r2SCAN+rVV10 gives Mo substituting for Fe in ScMnFe4 (F-43m) (25% Mo) (remark: doubtful) a DOS within ~0.4 eV of EF of 0.666 states/eV per atom, a near-EF spin polarization of -4.53 %, a net spin magnetization integrated over the cell of 8.048 Bohr magnetons and a highest spin moment of any atom of 3.719 Bohr magnetons.

HSE12s predicts that a Mn(Ti) center in NbTiSi2As2 (P4mm) (1 of 4 replaced) has a DOS within ~0.4 eV of EF of 0.257 states/eV per atom, a near-EF spin polarization of 2.91 %, a net spin magnetization integrated over the cell of 3.494 Bohr magnetons and a highest spin moment of any atom of 4.174 Bohr magnetons.

r2SCAN meta-GGA gives a Ru(Ir) center (next to 4 Ir and 8 Nb) in ZnIr4Nb3 (P4/mmm) (1 of 16 replaced) a DOS within ~0.4 eV of EF of 0.763 states/eV per atom.

optPBE-vdW predicts that a Sb(Bi) center in BiBa3O (R-3m) (1 of 7 replaced) has a DOS within ~0.4 eV of EF of 0.543 states/eV per atom.